With PET-MAD-S 1.6 (machine-learned potential), we obtain for ordered In₀.₅Ga₀.₅N (space group #156) an arithmetic mean of the Voigt and Reuss shear moduli of 73.84 GPa, an isotropic Young's modulus in the Voigt–Reuss–Hill (VRH) scheme of 191.7 GPa, an elastic constant C11 of 257.1 GPa, an elastic constant C12 of 111.8 GPa, an elastic constant C13 of 93.51 GPa and an elastic constant C33 of 316.8 GPa.
With SevenNet-0 (machine-learned potential), we obtain for BaSrGe₂O₆ (space group #123) an arithmetic mean of the Voigt and Reuss shear moduli of 99.12 GPa, an isotropic Young's modulus in the Voigt–Reuss–Hill (VRH) scheme of 243.9 GPa, an elastic constant C11 of 246.5 GPa, an elastic constant C12 of 104.4 GPa, an elastic constant C13 of 100.9 GPa and an elastic constant C33 of 249.9 GPa.
Calculations on wurtzite BeSe with GFN1-xTB (tight binding) yield an arithmetic mean of the Voigt and Reuss shear moduli of 69.37 GPa, an isotropic Young's modulus in the Voigt–Reuss–Hill (VRH) scheme of 165.1 GPa, an elastic constant C11 of 187.9 GPa, an elastic constant C12 of 48.63 GPa, an elastic constant C13 of 26.41 GPa and an elastic constant C33 of 219.9 GPa.
Calculations on MgCoO₂ (space group #166) with MACE-MPA-0 (machine-learned potential) yield an arithmetic mean of the Voigt and Reuss shear moduli of 75.88 GPa, an isotropic Young's modulus in the Voigt–Reuss–Hill (VRH) scheme of 195.6 GPa, an elastic constant C11 of 262.8 GPa, an elastic constant C12 of 102.2 GPa, an elastic constant C13 of 88.77 GPa and an elastic constant C33 of 304.2 GPa.
With DFT (PBEsol), we obtain for Sn3Sb4 (space group P63/m) an arithmetic mean of the Voigt and Reuss shear moduli of 4.30 GPa, an isotropic Young's modulus in the Voigt–Reuss–Hill (VRH) scheme of 12.54 GPa, an elastic constant C11 of 48.41 GPa, an elastic constant C12 of 46.56 GPa, an elastic constant C13 of 52.75 GPa and an elastic constant C33 of 73.46 GPa.
With SevenNet-l3i5 (machine-learned potential), we obtain for Fe₂Pt₃Co₃ (space group #99) an arithmetic mean of the Voigt and Reuss shear moduli of 76.86 GPa, an isotropic Young's modulus in the Voigt–Reuss–Hill (VRH) scheme of 206.6 GPa, an elastic constant C11 of 317.0 GPa, an elastic constant C12 of 218.6 GPa, an elastic constant C13 of 185.8 GPa and an elastic constant C33 of 231.8 GPa.
With DFT (PBEsol), we obtain for In4GaAlSb6 (space group P3m1) (remark: doubtful) an arithmetic mean of the Voigt and Reuss shear moduli of 18.79 GPa, an isotropic Young's modulus in the Voigt–Reuss–Hill (VRH) scheme of 49.48 GPa, an elastic constant C11 of 69.59 GPa, an elastic constant C12 of 40.60 GPa, an elastic constant C13 of 23.30 GPa and an elastic constant C33 of 91.48 GPa.
With SevenNet-0 (machine-learned potential), we obtain for BaInO₂I (space group #63) an arithmetic mean of the Voigt and Reuss shear moduli of 14.61 GPa, an isotropic Young's modulus in the Voigt–Reuss–Hill (VRH) scheme of 38.11 GPa, a ν (Hill average) of 0.304, a v_L (polycrystal) of 3.194 km/s, a shear sound speed (polycrystalline) of 1.695 km/s and a θ_D^el of 188.4 K.
Calculations on Ga₃Al₂P₃Bi₂ (space group #160) with MACE-MPA-0 (machine-learned potential) yield an arithmetic mean of the Voigt and Reuss shear moduli of 21.62 GPa, an isotropic Young's modulus in the Voigt–Reuss–Hill (VRH) scheme of 57.20 GPa, an elastic constant C11 of 79.66 GPa, an elastic constant C12 of 36.47 GPa, an elastic constant C13 of 36.55 GPa and an elastic constant C33 of 110.5 GPa.
Calculations on OsTeSe (space group Pmn21) with DFT (PBEsol) yield an arithmetic mean of the Voigt and Reuss shear moduli of 86.82 GPa, an isotropic Young's modulus in the Voigt–Reuss–Hill (VRH) scheme of 217.2 GPa, a ν (Hill average) of 0.251, a v_L (polycrystal) of 4.934 km/s and a shear sound speed (polycrystalline) of 2.845 km/s.
Calculations on Al₃NP₂ (space group #156) with r2SCAN+rVV10 yield an arithmetic mean of the Voigt and Reuss shear moduli of 55.22 GPa, an isotropic Young's modulus in the Voigt–Reuss–Hill (VRH) scheme of 141.8 GPa, an elastic constant C11 of 179.5 GPa, an elastic constant C12 of 69.63 GPa and an elastic constant C13 of 60.16 GPa.
With DFT (LDA), we obtain for HfSSe (space group P3m1) an arithmetic mean of the Voigt and Reuss shear moduli of 28.48 GPa, an isotropic Young's modulus in the Voigt–Reuss–Hill (VRH) scheme of 68.81 GPa, an elastic constant C11 of 138.0 GPa, an elastic constant C12 of 27.27 GPa and an elastic constant C13 of 8.38 GPa.
Calculations on MoMnNi₂ (space group #123) with SevenNet-0 (machine-learned potential) (remark: not the ground state; doubtful: it relaxed to a cell whose proportions differ from the given one's by over 8%) yield an arithmetic mean of the Voigt and Reuss shear moduli of 37.34 GPa, an isotropic Young's modulus in the Voigt–Reuss–Hill (VRH) scheme of 103.0 GPa, an elastic constant C11 of 148.4 GPa, an elastic constant C12 of 124.8 GPa, an elastic constant C13 of 144.4 GPa and an elastic constant C33 of 212.1 GPa.
With MACE-MPA-0 (machine-learned potential), we obtain for BaCd₃Te₄ (space group #221) an arithmetic mean of the Voigt and Reuss shear moduli of 15.39 GPa, an isotropic Young's modulus in the Voigt–Reuss–Hill (VRH) scheme of 40.26 GPa, an elastic constant C11 of 69.23 GPa, an elastic constant C12 of 17.77 GPa and an elastic constant C44 of 10.77 GPa.
Calculations on ordered Sc₀.₅Ga₀.₅N (space group #123) with DFT (PBEsol) yield an arithmetic mean of the Voigt and Reuss shear moduli of 141.6 GPa, an isotropic Young's modulus in the Voigt–Reuss–Hill (VRH) scheme of 346.5 GPa, an elastic constant C11 of 428.9 GPa, an elastic constant C12 of 70.26 GPa, an elastic constant C13 of 134.2 GPa and an elastic constant C33 of 348.0 GPa.
With PET-OMAD-S (machine-learned potential), we obtain for GaN (space group Fm-3m) (on the lattice of AlN) an arithmetic mean of the Voigt and Reuss shear moduli of 227.2 GPa, an isotropic Young's modulus in the Voigt–Reuss–Hill (VRH) scheme of 567.5 GPa, an elastic constant C11 of 643.0 GPa, an elastic constant C12 of 243.7 GPa and an elastic constant C44 of 247.6 GPa. When unstrained GaN (P63mc) is measured, the shear modulus is 118 GPa and the Young's modulus is 294 GPa.
With MACE-MPA-0 (machine-learned potential), we obtain for Pd₂HgMgO₄ (space group #12) an arithmetic mean of the Voigt and Reuss shear moduli of 17.36 GPa and an isotropic Young's modulus in the Voigt–Reuss–Hill (VRH) scheme of 49.02 GPa.
With rigid-ion Morse (force field), we obtain for Mg₅Zn₂O₇ (space group #139) an arithmetic mean of the Voigt and Reuss shear moduli of 103.9 GPa, an isotropic Young's modulus in the Voigt–Reuss–Hill (VRH) scheme of 259.8 GPa, an elastic constant C11 of 314.8 GPa, an elastic constant C12 of 94.92 GPa, an elastic constant C13 of 110.0 GPa and an elastic constant C33 of 302.8 GPa.
With PET-OMat-S (machine-learned potential), we obtain for Ti4C3N (space group Pm-3m) an arithmetic mean of the Voigt and Reuss shear moduli of 177.5 GPa, an isotropic Young's modulus in the Voigt–Reuss–Hill (VRH) scheme of 430.8 GPa, an elastic constant C11 of 508.8 GPa, an elastic constant C12 of 121.9 GPa and an elastic constant C44 of 167.6 GPa.
With MACE-MPA-0 (machine-learned potential), we obtain for LaScMn₂O₆ (space group #164) an arithmetic mean of the Voigt and Reuss shear moduli of 57.00 GPa, an isotropic Young's modulus in the Voigt–Reuss–Hill (VRH) scheme of 151.3 GPa, an elastic constant C11 of 200.5 GPa, an elastic constant C12 of 112.8 GPa, an elastic constant C13 of 117.8 GPa and an elastic constant C33 of 221.4 GPa.
Calculations on scrutinyite (PbO₂) with DFT (r2SCAN) yield an arithmetic mean of the Voigt and Reuss shear moduli of 45.54 GPa, an isotropic Young's modulus in the Voigt–Reuss–Hill (VRH) scheme of 121.7 GPa, a ν (Hill average) of 0.336, a v_L (polycrystal) of 4.382 km/s, a shear sound speed (polycrystalline) of 2.177 km/s and a θ_D^el of 303.4 K.
Calculations on PtAu (space group #187) with EAM (force field) (remark: doubtful: it relaxed to a cell whose proportions differ from the given one's by over 8%) yield an arithmetic mean of the Voigt and Reuss shear moduli of 40.23 GPa, an isotropic Young's modulus in the Voigt–Reuss–Hill (VRH) scheme of 111.6 GPa and an E − E(CuPt-type) of 16.32 meV per atom.
With PET-OMAD-S (machine-learned potential), we obtain for Mg₂GeSiN₄ (space group #4) an arithmetic mean of the Voigt and Reuss shear moduli of 91.47 GPa and an isotropic Young's modulus in the Voigt–Reuss–Hill (VRH) scheme of 230.9 GPa.
With DFT (LDA), we obtain for wurtzite AlAs an arithmetic mean of the Voigt and Reuss shear moduli of 39.79 GPa, an isotropic Young's modulus in the Voigt–Reuss–Hill (VRH) scheme of 101.5 GPa, an elastic constant C11 of 134.3 GPa, an elastic constant C12 of 52.82 GPa and an elastic constant C13 of 37.84 GPa. In the lab, AlAs (F-43m) shows a shear modulus of 42.4 GPa and a Young's modulus of 116 GPa.